crystal  symmetry  functional  net magnetization [Bohr magnetons per atom]
CaCdHfS4  P4122  r2SCAN meta-GGA  0.00
CsH  Pm-3m  r²SCAN+rVV10  0.00
Ni4In3SnO12  No. 146  r2SCAN meta-GGA  0.00
Ni2O3  R-3  r²SCAN+U  0.40